crystal	symmetry	theory	enthalpy of formation [eV atom⁻¹]
trigonal Ta₂ScS₆	P3̄1m	r²SCAN+rVV10	-1.32